Computed values

bare TiN(100) slab, bis(ethylcyclopentadienyl)ruthenium adsorbed on a full inhibitor layer of benzenethiol (bound by PhSH → C6H5S* + ½ H2; 2.8 per nm²), less one molecule per cell,, 1.78 nm² cell / transition-state theory on r2SCAN+rVV10 (remark: not checked against measurements; its electronic state is in doubt; with estimated vibrations) / Arrhenius activation energy Ea,des for desorption of the intact molecule, T = 250 °C: 0.80 eV / log10 of the prefactor of molecular desorption in s⁻¹ at 250 °C: 18.2 / log10 of the first-order rate constant for molecular desorption in s⁻¹ at 150 °C: 8.7 / log10 of the first-order rate constant for molecular desorption in s⁻¹ at 250 °C: 10.5 / log10 of the first-order rate constant for molecular desorption in s⁻¹ at 350 °C: 11.8
clean (0001) surface of ruthenium, dicarbonyl(cyclopentadienyl)(ethyl)ruthenium adsorbed on a full inhibitor layer of aniline (bound by aniline → C6H6N* + ½ H2; 1.9 per nm²), less one molecule per cell,, 1.57 nm² cell / transition-state theory on optB88-vdW//r2SCAN+rVV10 (remark: not checked against measurements; with estimated vibrations) / Arrhenius activation energy Ea,des for desorption of the intact molecule, T = 250 °C: 2.69 eV / log10 of the first-order rate constant for molecular desorption in s⁻¹ at 150 °C: -12.2 / log10 of the first-order rate constant for molecular desorption in s⁻¹ at 250 °C: -6.0 / log10 of the first-order rate constant for molecular desorption in s⁻¹ at 350 °C: -1.9
β-Si3N4(0001) with 6.0 × 10¹⁴ cm⁻² OH and 6.0 × 10¹⁴ cm⁻² NH, tricarbonyl(1,3-cyclohexadiene)ruthenium adsorbed, 1.50 nm² cell / transition-state theory on HSE06-D3(BJ)//r2SCAN+rVV10 (remark: not checked against measurements; the slab has a lower form) / Arrhenius activation energy Ea,des for desorption of the intact molecule, T = 250 °C: 0.56 eV / log10 of the first-order rate constant for molecular desorption in s⁻¹ at 150 °C: 11.2 / log10 of the first-order rate constant for molecular desorption in s⁻¹ at 250 °C: 12.5
clean Ge(100)-p(2×2) with buckled dimers, BCl3 adsorbed, 1.28 nm² cell / transition-state theory on r2SCAN+rVV10 (remark: the adsorbed molecule has a nearly broken bond) / Arrhenius activation energy Ea,des for desorption of the intact molecule, T = 250 °C: 0.90 eV / log10 of the prefactor of molecular desorption in s⁻¹ at 250 °C: 15.8 / log10 of the first-order rate constant for molecular desorption in s⁻¹ at 150 °C: 5.1 / log10 of the first-order rate constant for molecular desorption in s⁻¹ at 250 °C: 7.2 / log10 of the first-order rate constant for molecular desorption in s⁻¹ at 350 °C: 8.6 / log10 of the first-order rate constant for molecular desorption in s⁻¹ at 450 °C: 9.5
amorphous SiO2 with a methylated surface, used as a model of SiOCH, having 2.8 Si-CH3 and 1.4 OH per square nanometer, bis(ethylcyclopentadienyl)ruthenium adsorbed on a full inhibitor layer of 1,3-dimethylimidazol-2-ylidene (bound by IMe + H* → C5H9N2*; 0.7 per nm²), 1.45 nm² cell / transition-state theory on ωB97M-V//r2SCAN+rVV10 (remark: not checked against measurements; one patch of a glass that a learned potential made; the slab may have a lower form; with estimated vibrations) / Arrhenius activation energy Ea,des for desorption of the intact molecule, T = 250 °C: 0.86 eV / log10 of the first-order rate constant for molecular desorption in s⁻¹ at 150 °C: 8.0 / log10 of the first-order rate constant for molecular desorption in s⁻¹ at 250 °C: 9.9 / log10 of the first-order rate constant for molecular desorption in s⁻¹ at 350 °C: 11.3
amorphous Al2O3 with 7.2 OH per nm², ethanol adsorbed, 1.11 nm² cell / transition-state theory on HSE06-D3(BJ)//r2SCAN+rVV10 (remark: not checked against measurements; one patch of a glass that a learned potential made; the slab has a lower form) / Arrhenius activation energy Ea,des for desorption of the intact molecule, T = 250 °C: 0.96 eV / log10 of the first-order rate constant for molecular desorption in s⁻¹ at 150 °C: 5.7 / log10 of the first-order rate constant for molecular desorption in s⁻¹ at 250 °C: 7.9 / log10 of the first-order rate constant for molecular desorption in s⁻¹ at 350 °C: 9.4 / log10 of the first-order rate constant for molecular desorption in s⁻¹ at 450 °C: 10.5
clean (110) surface of tungsten, bis(ethylbenzene)molybdenum adsorbed on a full inhibitor layer of acetylacetone (enol) (bound by Hacac → C5H7O2* + ½ H2; 2.7 per nm²), 1.48 nm² cell / transition-state theory on optB88-vdW//r2SCAN+rVV10 (remark: not checked against measurements; with estimated vibrations) / Arrhenius activation energy Ea,des for desorption of the intact molecule, T = 250 °C: 0.83 eV / log10 of the first-order rate constant for molecular desorption in s⁻¹ at 150 °C: 8.6 / log10 of the first-order rate constant for molecular desorption in s⁻¹ at 250 °C: 10.5 / log10 of the first-order rate constant for molecular desorption in s⁻¹ at 350 °C: 11.7
clean (110) surface of molybdenum, MoCl5 adsorbed on a full inhibitor layer of ethanol (bound by EtOH → C2H5O* + ½ H2; 5.9 per nm²), 1.54 nm² cell / transition-state theory on optB88-vdW//r2SCAN+rVV10 (remark: not checked against measurements; the adsorbed precursor is ionized, so this holds only at about one per cell; with estimated vibrations) / Arrhenius activation energy Ea,des for desorption of the intact molecule, T = 400 °C: 2.25 eV / log10 of the first-order rate constant for molecular desorption in s⁻¹ at 250 °C: -4.9 / log10 of the first-order rate constant for molecular desorption in s⁻¹ at 400 °C: 0.0 / log10 of the first-order rate constant for molecular desorption in s⁻¹ at 550 °C: 3.0